{"compound": "AuCuSn₂(010)", "space_group": "Imm2, orthorhombic", "system": "5.2 Å thick", "method": "PBE", "D(E) averaged from about 0.2 eV below to about 0.2 eV above EF [states/eV per atom]": 0.592}
{"compound": "FeB-type HfSi", "space_group": "Pnma", "system": "(100) surface, 3.4 Å film", "method": "PBEsol", "D(E) averaged from about 0.2 eV below to about 0.2 eV above EF [states/eV per atom]": 0.927}
{"compound": "ordered Zr₀.₄Ti₀.₆N(100)", "space_group": "C2/m, monoclinic", "system": "13.5 Å thick", "method": "PBE", "D(E) averaged from about 0.2 eV below to about 0.2 eV above EF [states/eV per atom]": 0.419}
{"compound": "CdHf(110)", "space_group": "P4/nmm, tetragonal", "system": "8.6 Å thick", "method": "PBEsol", "D(E) averaged from about 0.2 eV below to about 0.2 eV above EF [states/eV per atom]": 0.792}
{"compound": "Hf₃Sc(101̄0)", "space_group": "P6₃/mmc, hexagonal", "system": "11.1 Å thick", "method": "rVV10", "D(E) averaged from about 0.2 eV below to about 0.2 eV above EF [states/eV per atom]": 1.175}
{"compound": "HfTa(112̄0)", "space_group": "R3̄m, rhombohedral", "system": "7.6 Å thick", "method": "PBEsol", "D(E) averaged from about 0.2 eV below to about 0.2 eV above EF [states/eV per atom]": 1.559}
{"compound": "NaTl-type LiZn", "space_group": "Fd-3m", "system": "(111) surface, 14.0 Å film", "method": "PBE", "D(E) averaged from about 0.2 eV below to about 0.2 eV above EF [states/eV per atom]": 0.416}
{"compound": "Nb₂PdS₆", "space_group": "C2/m, monoclinic", "system": "nanosheet, 1L", "method": "r²SCAN", "D(E) averaged from about 0.2 eV below to about 0.2 eV above EF [states/eV per atom]": 0.165}
{"compound": "HfO₄V(010)", "space_group": "Cmmm, orthorhombic", "system": "13.2 Å thick", "method": "r2SCAN+D3(BJ)", "D(E) averaged from about 0.2 eV below to about 0.2 eV above EF [states/eV per atom]": 0.150, "electron spin polarization in an energy window around EF [%]": 100, "largest local spin magnetic moment μ_spin [μB]": 0.885}
{"compound": "IrTe₂ (iridium ditelluride)", "space_group": "P3̄m1, trigonal", "system": "(101̄0) facet, 3.4 Å thick", "method": "PBE", "D(E) averaged from about 0.2 eV below to about 0.2 eV above EF [states/eV per atom]": 1.268}
{"compound": "ordered InP₀.₅As₀.₅", "system": "film, in (112̄0) orientation,, slab thickness ca. 10 Å, Miller indices {110} referred to the underlying cubic lattice", "method": "r2SCAN+D3(BJ)", "D(E) averaged from about 0.2 eV below to about 0.2 eV above EF [states/eV per atom]": 0.500}
{"compound": "GeMnPd", "system": "film, in (101̄0) orientation,, roughly 10 angstroms thick", "method": "LDA", "D(E) averaged from about 0.2 eV below to about 0.2 eV above EF [states/eV per atom]": 0.527, "electron spin polarization in an energy window around EF [%]": -35.30, "largest local spin magnetic moment μ_spin [μB]": 3.363}
{"compound": "RhCo", "space_group": "P63/mmc", "system": "(10-10) surface, 6.8 Å film", "method": "WC", "D(E) averaged from about 0.2 eV below to about 0.2 eV above EF [states/eV per atom]": 1.423, "electron spin polarization in an energy window around EF [%]": -17.44, "largest local spin magnetic moment μ_spin [μB]": 1.864}
{"compound": "Ru (elemental ruthenium)", "system": "film, in (0001) orientation,, roughly 8 angstroms thick", "method": "vdW-DF", "D(E) averaged from about 0.2 eV below to about 0.2 eV above EF [states/eV per atom]": 1.233}
{"compound": "MoN₂Ti", "space_group": "P3̄m1, trigonal", "method": "PBEsol", "remark": "doubtful", "D(E) averaged from about 0.2 eV below to about 0.2 eV above EF [states/eV per atom]": 0.290}
{"compound": "TiAl2", "system": "(001) film, about 12 Å thick", "method": "PW91", "D(E) averaged from about 0.2 eV below to about 0.2 eV above EF [states/eV per atom]": 0.459}
{"compound": "FeO (iron monoxide)", "space_group": "P4₂/mmc, tetragonal", "system": "(101) facet, 4.8 Å thick", "method": "revPBE", "remark": "not the ground state", "D(E) averaged from about 0.2 eV below to about 0.2 eV above EF [states/eV per atom]": 0.544, "electron spin polarization in an energy window around EF [%]": -79.53, "largest local spin magnetic moment μ_spin [μB]": 3.070}
{"compound": "WSiGe", "space_group": "Pmmn", "system": "(010) surface, 8.0 Å film", "method": "r²SCAN", "D(E) averaged from about 0.2 eV below to about 0.2 eV above EF [states/eV per atom]": 0.569}
{"compound": "NiAl (nickel monoaluminide)", "system": "film, in (110) orientation,, ≈8 Å thick, Al → Ga substitution at the outermost Al sites", "method": "PBEsol", "D(E) averaged from about 0.2 eV below to about 0.2 eV above EF [states/eV per atom]": 0.521}
{"compound": "Ta₂Ti", "space_group": "P3̄m1, trigonal", "method": "vdW-DF2", "D(E) averaged from about 0.2 eV below to about 0.2 eV above EF [states/eV per atom]": 1.612}
{"compound": "AlCrMnSb(001)", "space_group": "P2₁, monoclinic", "system": "9.9 Å thick", "method": "PBE", "D(E) averaged from about 0.2 eV below to about 0.2 eV above EF [states/eV per atom]": 0.780, "electron spin polarization in an energy window around EF [%]": -9.76, "largest local spin magnetic moment μ_spin [μB]": 3.280}
{"compound": "NZr₂(001)", "space_group": "P4₂/mnm, tetragonal", "system": "8.2 Å thick", "method": "r²SCAN", "D(E) averaged from about 0.2 eV below to about 0.2 eV above EF [states/eV per atom]": 0.820}
{"compound": "BaSi₂ (barium silicide)", "space_group": "P6/mmm, hexagonal", "method": "LDA", "D(E) averaged from about 0.2 eV below to about 0.2 eV above EF [states/eV per atom]": 0.571, "mean Fermi speed [10⁵ m/s]": 5.671}
{"compound": "Co₄Ni₂Rh(112̄0)", "space_group": "R3m, rhombohedral", "system": "3.8 Å thick", "method": "PBE", "D(E) averaged from about 0.2 eV below to about 0.2 eV above EF [states/eV per atom]": 1.438, "electron spin polarization in an energy window around EF [%]": -66.64, "largest local spin magnetic moment μ_spin [μB]": 2.004}
{"compound": "VSi2", "system": "(0001) film, about 10 Å thick, with Ta for the outermost V", "method": "PBEsol", "remark": "doubtful", "D(E) averaged from about 0.2 eV below to about 0.2 eV above EF [states/eV per atom]": 0.690}
{"compound": "NiTh(100)", "space_group": "Pnma, orthorhombic", "system": "13.9 Å thick", "method": "PBEsol", "D(E) averaged from about 0.2 eV below to about 0.2 eV above EF [states/eV per atom]": 0.957}
{"compound": "B20 NiSi", "space_group": "P213", "system": "(001) surface, 6.7 Å film", "method": "LDA", "D(E) averaged from about 0.2 eV below to about 0.2 eV above EF [states/eV per atom]": 0.371}
{"compound": "NTiZr(100)", "space_group": "Pmn2₁, orthorhombic", "system": "6.3 Å thick", "method": "PBEsol", "D(E) averaged from about 0.2 eV below to about 0.2 eV above EF [states/eV per atom]": 1.007}
{"compound": "AlSi₂SrZn(112̄0)", "space_group": "P3m1, trigonal", "system": "8.3 Å thick", "method": "PBE+D3", "D(E) averaged from about 0.2 eV below to about 0.2 eV above EF [states/eV per atom]": 0.565}
{"compound": "In2GaAsSb2", "space_group": "Imm2", "system": "(010) surface, 8.6 Å film", "method": "PBEsol", "remark": "doubtful", "D(E) averaged from about 0.2 eV below to about 0.2 eV above EF [states/eV per atom]": 0.457}
{"compound": "AuCu", "system": "film, in (110) orientation,, ≈10 Å thick, Au → Ir substitution at the outermost Au sites", "method": "PBE", "remark": "doubtful", "D(E) averaged from about 0.2 eV below to about 0.2 eV above EF [states/eV per atom]": 0.845}
{"compound": "CrFeCoSi", "space_group": "F-43m", "system": "(110) surface, 6.0 Å film", "method": "PBE", "remark": "doubtful", "D(E) averaged from about 0.2 eV below to about 0.2 eV above EF [states/eV per atom]": 0.929, "electron spin polarization in an energy window around EF [%]": 16.82, "largest local spin magnetic moment μ_spin [μB]": 2.371}